Computed values

formula, case, theory, remark, shortest bond from adsorbate Cl to surface Hf [Å], largest change in Si-Cl bond length on adsorption [Å], largest change in Si-H bond length on adsorption [Å]
"SiH3Cl/m-HfO2(-111) adsorption system, fluorinated surface with 18.3 fluorine atoms/nm²", "not dissociated, surface concentration 0.76E14 cm-2", r²SCAN+rVV10, "the surface is metastable, as it has a lower form", 3.31, 0.033, -0.004